DFT results

At the r²SCAN+rVV10 level, BaInLaSe₄ (space group P2₁/m) shows a pressure coefficient of the band gap dE_g/dP of -92.5 meV/GPa, a calculated dE_g/d ln V of 3.18 eV and a K of 34.3 GPa.

At the r2SCAN level, lithium metagermanate (Li₂GeO₃) (space group Cmc2₁) shows a pressure coefficient of the band gap dE_g/dP of 39.6 meV/GPa, a calculated dE_g/d ln V of -2.99 eV, a calculated direct-gap volume deformation potential aV of -2.13 eV and a K of 75.6 GPa.

According to r²SCAN+rVV10, Bi2Te7Cl8 (space group P-1) has a pressure coefficient of the band gap dE_g/dP of -8.1 meV/GPa, a calculated dE_g/d ln V of 0.18 eV, a calculated direct-gap volume deformation potential aV of 0.17 eV and a K of 22.4 GPa.

At the r2SCAN level, In₃NaS₅ (space group Pbam) shows a pressure coefficient of the band gap dE_g/dP of 58.4 meV/GPa, a calculated dE_g/d ln V of -3.33 eV, a calculated direct-gap volume deformation potential aV of -3.73 eV and a K of 57.0 GPa.

According to r²SCAN+U, Cl₄CrLi₂ (space group C2/m) has a pressure coefficient of the band gap dE_g/dP of -84.9 meV/GPa, a calculated dE_g/d ln V of 2.00 eV, a calculated direct-gap volume deformation potential aV of 1.67 eV, a fractional change in magnetic moment per fractional change in volume of 0.06 and a K of 23.5 GPa.

At the r²SCAN+U level, BaF₆InV (space group P3m1) shows a pressure coefficient of the band gap dE_g/dP of -5.3 meV/GPa, a calculated dE_g/d ln V of 0.24 eV, a calculated direct-gap volume deformation potential aV of 0.41 eV, a fractional change in magnetic moment per fractional change in volume of 0.01 and a K of 44.8 GPa.

At the r²SCAN+U level, Cr₂O₆ScV (space group R3) shows a pressure coefficient of the band gap dE_g/dP of -3.2 meV/GPa, a calculated dE_g/d ln V of 0.69 eV, a calculated direct-gap volume deformation potential aV of 0.72 eV, a fractional change in magnetic moment per fractional change in volume of 0.27 and a K of 217 GPa.

At the r2SCAN level, Ca₂GaO₆Ta (space group P2₁/c) shows a pressure coefficient of the band gap dE_g/dP of 27.7 meV/GPa, a calculated dE_g/d ln V of -5.12 eV, a calculated direct-gap volume deformation potential aV of -5.03 eV and a K of 185 GPa.

At the r2SCAN level, Ba₂Ge₅N₈ (space group Pmn2₁) shows a pressure coefficient of the band gap dE_g/dP of 55.1 meV/GPa, a calculated dE_g/d ln V of -7.34 eV, a calculated direct-gap volume deformation potential aV of -7.30 eV and a K of 133 GPa.

At the r²SCAN+rVV10 level, C9H7AgN2 (space group P21) shows a pressure coefficient of the band gap dE_g/dP of -212 meV/GPa, a calculated dE_g/d ln V of 1.90 eV, a calculated direct-gap volume deformation potential aV of 2.36 eV and a K of 9.0 GPa.

At the r²SCAN+rVV10 level, Ba₂S₂Se₂Si (space group P2₁/m) shows a pressure coefficient of the band gap dE_g/dP of -65.8 meV/GPa, a calculated dE_g/d ln V of 2.01 eV, a calculated direct-gap volume deformation potential aV of 1.95 eV and a K of 30.6 GPa.

At the r2SCAN level, PbAlIO6 (space group P312) shows a pressure coefficient of the band gap dE_g/dP of -21.9 meV/GPa, a calculated dE_g/d ln V of 2.30 eV, a calculated direct-gap volume deformation potential aV of 2.09 eV and a K of 105 GPa.

At the r²SCAN+rVV10 level, C20H22N2O10 (space group P-1) shows a pressure coefficient of the band gap dE_g/dP of -65.5 meV/GPa, a calculated dE_g/d ln V of 0.92 eV, a calculated direct-gap volume deformation potential aV of 0.36 eV and a K of 14.1 GPa.

According to r²SCAN+rVV10, dithallium tritelluride (Tl₂Te₃) (space group Cc) has a pressure coefficient of the band gap dE_g/dP of -104 meV/GPa, a calculated dE_g/d ln V of 2.29 eV, a calculated direct-gap volume deformation potential aV of 0.60 eV and a K of 22.1 GPa.

At the r²SCAN+rVV10 level, BOS (space group P1) shows a pressure coefficient of the band gap dE_g/dP of -329 meV/GPa, a calculated dE_g/d ln V of 5.02 eV, a calculated direct-gap volume deformation potential aV of -0.37 eV and a K of 15.3 GPa.

At the r2SCAN level, As₄Fe (space group C2/m) shows a pressure coefficient of the band gap dE_g/dP of 2.9 meV/GPa, a calculated dE_g/d ln V of -0.32 eV, a calculated direct-gap volume deformation potential aV of -0.66 eV and a K of 109 GPa.